| compound | symmetry | system | theory | remark | result |
|---|---|---|---|---|---|
| CaCuSF | P4/nmm | self-trapped electron | DFT-r2SCAN | no self-trapped carrier was found | energy gain upon self-trapping 0.00 eV |
| stannite Cu2HgGeS4 | No. 121 | hole trapped by its own lattice distortion | DFT-r2SCAN | no self-trapped carrier was found | energy gain upon self-trapping 0.00 eV |
| Ba2YGaTe5 | No. 36 | small electron polaron | r2SCAN+rVV10 | no self-trapped carrier was found | energy gain upon self-trapping 0.00 eV |
| Cu2CdGeTeS3 | Cm | self-trapped electron | DFT-r2SCAN | no self-trapped carrier was found | energy gain upon self-trapping 0.00 eV |
| Ba2LaNbO6 | No. 12 | hole trapped by its own lattice distortion | DFT-r2SCAN | - | energy gain upon self-trapping 0.68 eV; height of the level above the top of the valence band 2.08 eV; structural distortion energy ΔE_dist 1.40 eV |
| anti-CdCl2-type Cs2O | No. 166 | small electron polaron | r2SCAN+rVV10 | no self-trapped carrier was found | energy gain upon self-trapping 0.00 eV |
| ZnO | F-43m | self-trapped hole | DFT-r2SCAN | no self-trapped carrier was found | energy gain upon self-trapping 0.00 eV |
| Mg5(BO3)3F | Pnma | self-trapped electron | DFT-r2SCAN | - | energy gain upon self-trapping 0.73 eV; level depth from the CBM (E_CBM − E) 3.52 eV; structural distortion energy ΔE_dist 2.79 eV; activation energy for hopping 0.73 eV |
| GaVO4 | No. 63 | small electron polaron | DFT-r2SCAN | - | energy gain upon self-trapping 0.61 eV; level depth from the CBM (E_CBM − E) 1.51 eV; structural distortion energy ΔE_dist 0.90 eV; activation energy for hopping 0.29 eV |
| kyanite (Al2SiO5) | - | hole trapped by its own lattice distortion | DFT-r2SCAN | - | energy gain upon self-trapping 0.80 eV; height of the level above the top of the valence band 2.26 eV; structural distortion energy ΔE_dist 1.46 eV; activation energy for hopping 0.43 eV |
| NASICON-type SrZr4(PO4)6 | - | hole trapped by its own lattice distortion | DFT-r2SCAN | - | energy gain upon self-trapping 1.06 eV; height of the level above the top of the valence band 2.59 eV; structural distortion energy ΔE_dist 1.53 eV |
| CdZn3Se4 | Amm2 | self-trapped electron | r2SCAN+rVV10 | no self-trapped carrier was found | energy gain upon self-trapping 0.00 eV |